Calculations on the reaction Ti(NH2)CpCl2* → TiCp(NH)Cl2* + H* on N/Ti-terminated TiN(100) with r2SCAN+rVV10//rev-vdW-DF2 (remark: the same calculation in rev-vdW-DF2 missed its lab check; further bonds break past the saddle) yield an activation barrier relative to the adsorbed reactant of 1.23 eV.
With optB88-vdW//rev-vdW-DF2, we obtain for CH3OH* dissociation to CH2OH* + H* on the IrAl(110) surface exposing both Al and Ir (remark: the same calculation in rev-vdW-DF2 missed its lab check) an activation barrier relative to the adsorbed reactant of 0.97 eV and a transition-state energy relative to the gas-phase reactant of 0.14 eV.